LDA gives a neutral Au-on-Hf antisite in Hf3AuN [Pm-3m] (40-atom cell, from the pure elements) (remark: doubtful: it includes the strain energy of another functional's geometry) a defect formation energy of 2.82 eV.
PET-MAD-S 1.6 (machine-learned potential) gives a neutral missing S atom (site 2 of 2) in Y$_4$SiSeS$_2$ [P2/m] (32-site supercell, all Δμ = 0 relative to the elemental phases) a defect formation energy of 4.74 eV.
HSE06 gives a neutral missing Cu atom (next to 8 Cu and 4 Ni) in NiCu$_4$ [I4/mmm] (in the nickel-rich limit, using a cell of 25 atoms) (remark: doubtful: it includes the strain energy of another functional's geometry) a defect formation energy of 1.30 eV.
OFR2 gives a neutral Si antisite on the Fe site (14-fold site) in Fe$_{12}$B$_5$Si [Immm] (36-site supercell, all Δμ = 0 relative to the elemental phases) (remark: doubtful: it includes the strain energy of another functional's geometry) a defect formation energy of 1.15 eV.
PBEsol gives a neutral missing Sn atom in SrPd$_2$GaSn [P4/nmm] (30-site supercell, all Δμ = 0 relative to the elemental phases) a defect formation energy of 2.28 eV.
HSE06 predicts that a neutral missing Cs atom (10-fold site) in Cs$_3$GeF$_7$ [P4/mbm] (44-site supercell, all Δμ = 0 relative to the elemental phases) (remark: doubtful: it includes the strain energy of another functional's geometry) has a defect formation energy of 6.50 eV.
PBEsol+D3(BJ) gives a neutral Se antisite on the Te site in Al$_2$TeSe$_4$ [I4/m] (28-site supercell, all Δμ = 0 relative to the elemental phases) (remark: doubtful: it includes the strain energy of another functional's geometry) a defect formation energy of 0.46 eV.
PBEsol gives a neutral Zr interstitial in Zr2Cu2GeSiP2 [P-4m2] (32-atom cell, from the pure elements) a defect formation energy of 5.04 eV.
HSE06 predicts that a neutral missing S atom (next to 1 Cu, 2 Mg and 1 Sn) in MgCuSnS$_4$ [Imma] (28-site supercell, all Δμ = 0 relative to the elemental phases) (remark: doubtful: it includes the strain energy of another functional's geometry) has a defect formation energy of -0.97 eV.
MACE-MPA-0 (machine-learned potential) predicts that a neutral missing Sn atom (next to 4 Se and 2 Te) in PbSnSeTe [Pmm2] (32-site supercell, all Δμ = 0 relative to the elemental phases) has a defect formation energy of 0.76 eV.
PBEsol gives a neutral In antisite on the Ti site in TiIn$_3$ [I4/mmm] (in the titanium-rich limit, using a cell of 36 atoms) a defect formation energy of 1.75 eV.
optB88-vdW predicts that a neutral missing Ta atom (next to 2 Mo and 6 W) in Ta$_6$W$_5$Mo [Immm] (24-site supercell, all Δμ = 0 relative to the elemental phases) (remark: doubtful: it includes the strain energy of another functional's geometry) has a defect formation energy of 4.71 eV.
PET-OMat-S (machine-learned potential) gives a neutral Rh antisite on the vanadium site in Sc$_2$VRh$_5$B$_2$ [P4/mbm] (40-site supercell, all Δμ = 0 relative to the elemental phases) a defect formation energy of 0.43 eV.
LDA gives the neutral O self-interstitial in MgCu$_6$O$_8$ [Fm-3m] (30-site supercell, all Δμ = 0 relative to the elemental phases) (remark: doubtful: it includes the strain energy of another functional's geometry) a defect formation energy of 0.59 eV.
PBEsol gives a neutral Ga antisite on the In site (site 1 of 3) in Sc$_2$In$_3$GaN$_6$ [P3m1] (36-site supercell, all Δμ = 0 relative to the elemental phases) a defect formation energy of -0.35 eV.
HSE06 gives a neutral missing Nb atom (site 2 of 6) in Nb$_{14}$WRh [Cmmm] (32-site supercell, all Δμ = 0 relative to the elemental phases) (remark: doubtful: it includes the strain energy of another functional's geometry) a defect formation energy of 3.26 eV.